First-principles data

NbW (010) (space group Cmme) (6.9 Å thick) was studied in GGA-PBE, where its surface energy per unit area equals 2.8 J/m².
Within PET-OMAD-S (machine-learned potential), ordered ZnS0.5Se0.5 (11-20) (space group P3m1) (7.9 Å thick) is found to have a surface energy per unit area of 0.4 J/m².
D019 WIr3 (0001) (space group P6_3/mmc) (6.6 Å thick) was studied in r²SCAN, where its surface energy per unit area equals 2.7 J/m².
Within PET-OMat-S (machine-learned potential), ordered NiP0.5As0.5 (11-20) (space group P-6m2) (8.7 Å thick) is found to have a surface energy per unit area of 1.0 J/m².
YAlGe (100) (space group Cmcm) (4.1 Å thick) was studied in GGA-PBE, where its surface energy per unit area equals 1.1 J/m².
Within PET-MAD-S 1.6 (machine-learned potential), NiAs-type PtPb (10-10) (7.6 Å thick) is found to have a surface energy per unit area of 0.7 J/m².
Within r2SCAN+D4, LiIn (110) (space group Pm-3m) (18.9 Å thick) (remark: doubtful: it includes the strain energy of another functional's geometry) is found to have a surface energy per unit area of 0.5 J/m².
Pb2SnSe3 (100) (space group I4/mmm) (6.4 Å thick) was studied in r²SCAN, where its surface energy per unit area equals 0.5 J/m².
ThB6 (311) (space group Pm-3m) (6.2 Å thick) was studied in GGA-PBEsol, where its surface energy per unit area equals 2.4 J/m².
hcp Fe (0001) (7.7 Å thick) was studied in PET-MAD-S 1.6 (machine-learned potential), where its surface energy per unit area equals 3.2 J/m². In the lab, Fe (δ, Im-3m) shows a mean surface energy of 2.08 J/m² (polycrystal).
BiNbTe4 (100) (space group Pmn2_1) (5.7 Å thick) was studied in PET-OMAD-S (machine-learned potential), where its surface energy per unit area equals 0.4 J/m².
ordered W0.75Mo0.25 (0001) (space group R-3m) (5.5 Å thick) was studied in MACE-MPA-0 (machine-learned potential), where its surface energy per unit area equals 3.7 J/m².
Ni2GaSb (100) (space group Pmn2_1) (7.3 Å thick) was studied in GGA-PBEsol, where its surface energy per unit area equals 1.4 J/m².
The (100) surface of NiAgCu2 (space group I-4m2) (5.5 Å film) was studied in PET-OMat-S (machine-learned potential), where its surface energy per unit area equals 1.5 J/m².
Within PBE+D3, Au4Ag (001) (space group C2/m) (6.1 Å thick) (remark: doubtful: it includes the strain energy of another functional's geometry) is found to have a surface energy per unit area of 1.5 J/m².
AlSb (110) (8.7 Å thick) was studied in GGA-PBEsol, where its surface energy per unit area equals 0.6 J/m².